formula	space group	method	formation enthalpy [eV/atom]
RuAsP	P2/m, #10	SevenNet-l3i5 (machine-learned potential)	-0.5